Crystal & Space group & Case & Method & Coherence (tunnelling) conductivity normalised to total κ$_L$ at 300 K (BTE, MLIP force constants) [%] & Four-phonon scattering fraction for heat-carrying phonons at 300 K (BTE, MLIP) [%] & κ-weighted median phonon MFP (MLIP, BTE, 300 K) [nm] & Lattice thermal conductivity along the a axis at 300 K from the Boltzmann transport equation with a machine learning interatomic potential [W/m·K] & bb component of the lattice thermal conductivity tensor at 300 K (BTE with MLIP force constants) [W/m·K] & c-axis phonon thermal conductivity κ$_{ph}$ at T = 300 K (Boltzmann transport equation, MLFF) [W/m·K] \\
\hline
FeRuP$_8$ & P2/m & temperature: 300 & Boltzmann equation in PET-MAD, on a structure that the potential relaxed and DFT didn't & 0.47 & 4.0 & 68.2 & 27.41 & 32.08 & 28.51 \\